DFT results

MPB, on r2SCAN with the gap of HSE06 predicts that Aurivillius-phase SBT (Cmc21) has a least pitch of two waveguides at 633 nm of 896 nm.
r2SCAN predicts that monoclinic TiGa4O8 (C2/m) has an energy of formation of -2.4 eV per atom.
r2SCAN gives cubic ZnReHf2 (Fm-3m) a net moment of 0.0 μB per atom.
r2SCAN+rVV10 gives ScNb2O6 (P42/mnm) a net moment of 0.0 μB per atom.
Boltzmann equation in r2SCAN predicts that orthorhombic Al4SiC4 (Pnma) (temperature: 300, grain: 50) has a mean lattice thermal conductivity at 300 K by the Boltzmann equation in r2SCAN of 19.07 W/(m K), a mean width of the phonons, as a share of their frequency, at 300 K by the Boltzmann equation in r2SCAN of 1.71 %, a share of the lattice thermal conductivity that is tunnelling between modes at 300 K by the Boltzmann equation in r2SCAN of 3.81 % and a mean lattice thermal conductivity in r2SCAN at 300 K in grains of 50 nm of 8.8 W/(m K).
r2SCAN gives the (1 0 0) facet of triclinic Zr2PbCaO6 (P1) (remark: may be polar) a surface energy of 1.2 J/m².
r2SCAN predicts that orthorhombic Al5As3Se3 (Pmm2) has a net moment of 0.0 μB per atom.
r2SCAN predicts that hexagonal CuHoGe (P63mc) (remark: 4f moments left out) has a net moment of 0.0 μB per atom.
r2SCAN gives orthorhombic Zn3Rh2Ba (Cmcm) a volume of 19 Å³ per atom.
Meep, on r2SCAN gives orthorhombic Ti3Ba3O8 (Cmcm) (gap: HSE06, wavelength: 193, period: 100, width: 30, height: 150) a wire-grid extinction ratio at 193 nm of 24.3 dB and a wire-grid transmittance at 193 nm of 34 %.
r2SCAN predicts that hexagonal PdBaAs (P-6m2) has a shear modulus of 27 GPa and a Young's modulus of 70 GPa.
G₀W₀@r2SCAN, with spin-orbit coupling where it matters, at 300 K predicts that cubic ordered In0.75Al0.25P (P-43m) has a density-of-states mass of the holes by G0W0 of 1.31 mₑ.
HSE06 gives Ca3Al2P4 (C2/c) a lattice thermal conductivity along a at 300 K by the Boltzmann equation in HSE06 of 2.70 W/(m K), a lattice thermal conductivity along b at 300 K by the Boltzmann equation in HSE06 of 2.69 W/(m K), a lattice thermal conductivity along c at 300 K by the Boltzmann equation in HSE06 of 2.21 W/(m K), a free path beyond which half of the heat is carried at 300 K by the Boltzmann equation in HSE06 of 23.9 nm, a mean lattice thermal conductivity with one isotope of each element at 300 K by the Boltzmann equation in HSE06 of 2.54 W/(m K) and a share of the heat-carrying phonons' scattering that is by four-phonon collisions at 300 K by the Boltzmann equation in HSE06 of 14.9 %.
r2SCAN, for the best-conducting or the mean polarisation predicts that β-divanadium nitride (P-31m) (remark: above a zero of ε1 at 0.53 eV that is too damped to count) has an energy of the lowest plasmon for the best-conducting or the mean polarisation of 13.94 eV.
r2SCAN gives the (1 0 2) facet of tetragonal Ru3Si (P4/mmm) a surface energy of 2.2 J/m².
r2SCAN predicts that the (1 0 0) facet of monoclinic Al4BaO7 (C2/c) has a surface energy of 1.3 J/m².
r2SCAN gives orthorhombic RhV (Cmmm) a density of 9.46 g/cm³, an energy above competing phases of -43 meV/atom and a states at Fermi level of 0.47 per eV per atom.
r2SCAN predicts that the (1 2 1) facet of tetragonal SnGa4Sb2Te (I-4) has a surface energy of 0.6 J/m².
r2SCAN+rVV10 gives the (10-10) facet of hexagonal LiAsF6·3H2O (P63mc) a surface energy of 0.2 J/m².
r2SCAN gives monoclinic Zr3ON (C2/m) a density of 6.98 g/cm³, a cohesive energy of 6.81 eV/atom and a states at Fermi level of 0.429 per eV per atom.
r2SCAN gives Ba2PdSn6 (Amm2) a shear modulus of 24 GPa and a Young's modulus of 60 GPa.
r2SCAN gives trigonal MnCrSb2 (P-3m1) a density of 6.71 g/cm³, an energy above competing phases of 5 meV/atom, a cohesive energy of 3.14 eV/atom and a states at Fermi level of 0.36 per eV per atom.
HSE06 gives orthorhombic Hg2SiO4 (Pnma) a net moment of 0.0 μB per atom.
HSE06 gives antiperovskite BiCa3N a net moment of 0.0 μB per atom.
r2SCAN predicts that rhombohedral Cu3Li2Ge (R-3m) has an energy of formation of -0.2 eV per atom.
HSE06 predicts that tetragonal CdSiBi2 (I-42d) has a theoretical band gap of 0.0 eV.
Boltzmann equation in PET-MAD, on a structure that the potential relaxed and DFT didn't predicts that orthorhombic CuSc2Se (Cmcm) (temperature: 300) (remark: without scattering by electrons; metallic, and in good metals electrons carry most of the heat; the lattice part leaves out scattering by electrons, so may be too high) has a mean lattice thermal conductivity at 300 K by the Boltzmann equation in a learned potential of 7.15 W/(m K), a lattice thermal conductivity in its best direction at 300 K by the Boltzmann equation in a learned potential of 9.37 W/(m K), a lattice thermal conductivity in its worst direction at 300 K by the Boltzmann equation in a learned potential of 4.06 W/(m K), a ratio of the best direction's lattice thermal conductivity to the worst's at 300 K by the Boltzmann equation in a learned potential of 2.31, a mean lattice thermal conductivity with one isotope of each element at 300 K by the Boltzmann equation in a learned potential of 7.33 W/(m K) and a lattice thermal conductivity along a at 300 K by the Boltzmann equation in a learned potential of 8.02 W/(m K).
r2SCAN+rVV10 predicts that tetragonal AlZn2CuTe4 (I-4) (temperature: 300) has a lattice thermal conductivity in its best direction at 300 K by the Boltzmann equation in r2SCAN of 12.69 W/(m K), a mean lattice thermal conductivity with one isotope of each element at 300 K by the Boltzmann equation in r2SCAN of 12.90 W/(m K), a share of the heat-carrying phonons' scattering that is by four-phonon collisions at 300 K by the Boltzmann equation in r2SCAN of 16.8 %, a free path beyond which half of the heat is carried at 300 K by the Boltzmann equation in r2SCAN of 260.6 nm, a lattice thermal conductivity along a at 300 K by the Boltzmann equation in r2SCAN of 12.69 W/(m K) and a lattice thermal conductivity along b at 300 K by the Boltzmann equation in r2SCAN of 12.69 W/(m K).
r2SCAN+U predicts that Y2FeCrO6 (P21/c) has a largest atomic moment of 3.97 μB, a magnetisation of 0.21 T and a lead of parallel spins over the best other order of -42 meV per magnetic atom.
r2SCAN predicts that tetragonal PbNd2O (I-42d) (temperature: 300, grain: 20) (remark: without scattering by electrons) has a lattice thermal conductivity in its best direction at 300 K by the Boltzmann equation in r2SCAN of 0.90 W/(m K), a mean lattice thermal conductivity with one isotope of each element at 300 K by the Boltzmann equation in r2SCAN of 0.81 W/(m K), a lattice thermal conductivity along a at 300 K by the Boltzmann equation in r2SCAN of 0.90 W/(m K), a lattice thermal conductivity along b at 300 K by the Boltzmann equation in r2SCAN of 0.90 W/(m K) and a lattice thermal conductivity along c at 300 K by the Boltzmann equation in r2SCAN of 0.64 W/(m K).
r2SCAN predicts that tetragonal Bi3Sr7O2 (I4/mmm) has a plasma energy in r2SCAN of 1.94 eV, a resistivity at 300 K of a square wire 8 nm wide in r2SCAN of 120.5 μΩ cm, a phonon-limited resistivity at 77 K by Ziman's formula in r2SCAN of 19.68 μΩ cm, a Drude lifetime of the electrons at 300 K of 13.63 fs, a rise of the phonon-limited resistivity with temperature at 300 K in r2SCAN of 0.348 % per K and a ratio of the highest to the lowest resistivity by direction in r2SCAN of 2.61.
r2SCAN gives orthorhombic Zn5Ag5Ac2 (Pmmm) a density of 8.92 g/cm³, an energy above competing phases of 4 meV/atom, a cohesive energy of 2.64 eV/atom and a states at Fermi level of 0.50 per eV per atom.